Simulation summary

crystal & space group & method & bulk modulus [GPa] \\
\hline
Ti3NbCN3 & No. 8 & MACE-MPA-0 (machine-learned potential) & 265 \\
RuNiGe2 & No. 4 & MACE-MPA-0 (machine-learned potential) & 141 \\
Hf3TaC4 & No. 215 & PET-MAD-S 1.6 (machine-learned potential) & 171 \\
ScVSi4 & No. 22 & PET-OMat-S (machine-learned potential) & 121 \\
WCr2Si6 & No. 21 & DFT (PBEsol) & 217 \\
Zr2CN & No. 123 & DFT (PBE) & 238 \\
Ba2SrZrSn2O9 & P3m1 & MACE-MPA-0 (machine-learned potential) & 137 \\
rock-salt LuN & - & PET-MAD-S 1.6 (machine-learned potential) & 166 \\